Computed values

Within DFT-HSE06, V_In + 2 H near the a-HfO₂/a-In₃GaZn₂O₈ interface (3.2 Å deep in a-In₃GaZn₂O₈, measured from interface 1) (remark: one site in one model; includes a wider rearrangement of the stack; a broken-symmetry spin state; not checked against measurements) is found to have a binding energy relative to 2 separated H interstitials 6.3 Å deep in amorphous In₃GaZn₂O₈ (positive for binding), with the Fermi level at the a-In₃GaZn₂O₈ VBM of -1.16 eV.